According to r2SCAN, NbS₄Y (#15) has a density ρ of 3.951 g/cm³, a mean nearest-neighbour distance of 2.443 Å, a unit cell dimension a of 7.870 Å, a b of 13.49 Å, a cell length c of 6.138 Å and a lattice parameter β (conventional cell) of 126.9 deg.
At the r2SCAN level, ordered BaS₀.₂₅Se₀.₇₅ (#123) shows a density ρ of 4.744 g/cm³, a mean nearest-neighbour distance of 3.265 Å, a unit cell dimension a of 4.662 Å, a cell length c of 13.18 Å and an average of the 6 shortest interatomic distances from the Ba site of 3.296 Å.
At the r2SCAN level, BaLa2YRu (P4/mmm) shows a density ρ of 5.518 g/cm³, a mean nearest-neighbour distance of 3.059 Å, a unit cell dimension a of 5.628 Å, a cell length c of 5.749 Å and an average of the 12 shortest interatomic distances from the Ba site of 4.008 Å.
At the r2SCAN level, Ga₂Mg (#191) shows a density ρ of 5.035 g/cm³, a mean nearest-neighbour distance of 2.751 Å, a unit cell dimension a of 4.527 Å, a cell length c of 3.042 Å and an average of the 3 shortest interatomic distances from the Ga site of 2.614 Å.
According to r2SCAN, A15 IrV₃ (uniaxially strained by +1.5% along [001]) has a density ρ of 10.56 g/cm³, a mean nearest-neighbour distance of 2.448 Å, a shortest bond length from Ir to its first coordination sphere of 2.652 Å, a longest Ir bond length in the first coordination shell of 2.687 Å and an average Poisson strain of -0.323 %.
At the r2SCAN level, Fe₄PdZr (#216) shows a density ρ of 8.381 g/cm³, a mean nearest-neighbour distance of 2.592 Å, a unit cell dimension a of 6.936 Å and an average of the 16 shortest interatomic distances from the Zr site of 2.908 Å.
At the HSE06 level, SrTiF6 (R-3m) shows a density ρ of 3.920 g/cm³, a mean nearest-neighbour distance of 1.964 Å, a unit cell dimension a of 7.207 Å, a cell length c of 7.048 Å and an average of the 6 shortest interatomic distances from the Ti site of 1.861 Å.
At the r2SCAN level, Cu₃V (#139) shows a density ρ of 8.429 g/cm³, a mean nearest-neighbour distance of 2.491 Å and a mean nearest-neighbour (NN) distance of copper for a coordination number of 12 of 2.618 Å.
At the r2SCAN level, L12 GeMn₃ (uniaxially strained by +1.2% along [001]) shows a density ρ of 7.247 g/cm³, a mean nearest-neighbour distance of 2.666 Å, a shortest bond length from Mn to its first coordination sphere of 2.666 Å, a longest Mn bond length in the first coordination shell of 2.687 Å and an average Poisson strain of -0.356 %.
At the PBEsol level, MgMn₃Se₂Te₂ (#156) (under an applied pressure of 8 GPa) shows a density ρ of 5.978 g/cm³, a mean nearest-neighbour distance of 2.405 Å and an average of the 4 shortest interatomic distances from the Mn site of 2.422 Å.
At the r2SCAN level, CdO₃Zr (#62) shows a density ρ of 6.615 g/cm³, a mean nearest-neighbour distance of 2.134 Å, a unit cell dimension a of 5.691 Å, a b of 8.033 Å, a cell length c of 5.526 Å and an average of the 8 shortest interatomic distances from the Cd site of 2.536 Å.
At the PBEsol level, Cl₂I₂RbSTa (#5) shows a density ρ of 4.328 g/cm³, a mean nearest-neighbour distance of 2.576 Å, a unit cell dimension a of 13.48 Å, a b of 4.877 Å, a cell length c of 7.354 Å and a lattice parameter β (conventional cell) of 98.40 deg.
According to HSE06, BrIK₄O (#107) has a density ρ of 2.656 g/cm³, a mean nearest-neighbour distance of 2.856 Å, a unit cell dimension a of 5.253 Å, a cell length c of 17.19 Å and an average first-shell bond length around the K site of 2.608 Å.
At the HSE06 level, Ba₂O₃Zn (#62) shows a density ρ of 6.262 g/cm³, a mean nearest-neighbour distance of 2.218 Å, a unit cell dimension a of 7.630 Å, a b of 3.678 Å, a cell length c of 14.67 Å and an average first-shell bond length around the Ba site of 2.773 Å.
According to PBEsol, CaSnTe₂ (#166) has a density ρ of 5.425 g/cm³, a mean nearest-neighbour distance of 3.162 Å, a unit cell dimension a of 4.456 Å, a cell length c of 22.10 Å and an average of the 6 shortest interatomic distances from the Ca site of 3.160 Å.
At the PBEsol level, AlGeSi₆ (#146) shows a density ρ of 2.973 g/cm³, a mean nearest-neighbour distance of 2.373 Å, a unit cell dimension a of 9.652 Å, a cell length c of 5.569 Å and an average of the 5 shortest interatomic distances from the Al site of 2.590 Å.